Compound, Symmetry, Functional, Result
Ba3CaAm2O9, P-3m1, r2SCAN meta-GGA, me* 21.00 m0
intermetallic Ag₂Zn₂Ga, C2/c, r2SCAN meta-GGA, dNN(Ag–Zn) 2.73 angstrom; dNN(Zn–Ga) 2.73 angstrom
silver lead neptunium iodide Ag₂PbNpI₈, P1̄, r2SCAN+U, magnetic moment 0.00 Bohr magnetons per atom
AtHO₆Sr₂, P1, r2SCAN shifted to the HSE06 gap, "RI at 589 nm (31° from the c axis) 1.92; n (λ = 589 nm, E at 28° to b) 1.98; refractive index nearly perpendicular to (100) at a wavelength of 589 nm 2.05"
intermetallic La₂Au₁₇, R3̄m, r2SCAN meta-GGA, CIELAB lightness L* 79; color coordinate a* 6; b* 8; CIELAB chroma 10
AsCl₃F₂Rb₂, P1̄, HSE06 hybrid DFT, calculated bandgap energy 4.31 eV
Br₂FMnRb, P4/mmm, r2SCAN+U+rVV10, dNN(Mn–F) 2.04 angstrom; dNN(Mn–Br) 2.76 angstrom; dNN(Rb–Br) 3.43 angstrom
lanthanum aluminum selenide La₅AlSe₄, I4/m, r2SCAN+rVV10, shear modulus G 35.4 GPa; E 90.2 GPa; Poisson ratio (ν) 0.27; density 5.91 g/cm³; incompressibility K 66.1 GPa; universal elastic anisotropy (AU) 2.1
cesium rubidium plutonium fluoride Cs₂RbPu₃F₁₂, R3̄m, r2SCAN meta-GGA, Pu-site μ_spin magnitude (incl. SOC) 4.16 μB; total ms (with SOC) 14.58 μB per formula unit
Pd2PtAg, Cmmm, r2SCAN meta-GGA, absorptive part of the interband relative permittivity at 3 eV 9.1; absorptive part of the interband relative permittivity at 5 eV 5.1
intermetallic Nb₉Pt₄Ga, I4/mcm, r2SCAN meta-GGA, bandwidth of hyperbolic dispersion 0.00 eV; average imaginary part of the interband relative permittivity (800–2500 nm) 66
intermetallic TiPd₂CuAu, P2₁/m, r2SCAN meta-GGA, absorptive part of the interband relative permittivity at 0.5 eV 48; absorptive part of the interband relative permittivity at 0.75 eV 32; absorptive part of the interband relative permittivity at 1 eV 25; absorptive part of the interband relative permittivity at 1.25 eV 34; absorptive part of the interband relative permittivity at 1.5 eV 33; absorptive part of the interband relative permittivity at 2 eV 29
C₂O₆ScTl, C2/c, r2SCAN meta-GGA, dNN(C–O) 1.28 angstrom; dNN(Sc–O) 2.06 angstrom; dNN(Tl–O) 2.73 angstrom
MgCoSi2O6, C2/c, r2SCAN+U, formation energy -2.75 eV atom⁻¹
intermetallic Ca₂Mg₆In₃, P6̄2m, r2SCAN meta-GGA, "ε1 at 633 nm -9.9; optical dielectric constant (imaginary part, 633 nm) 15"
lanthanum germanide La₅Ge₃, P6₃/mcm, r2SCAN meta-GGA, magnetic moment at the Ge site -0.04 μB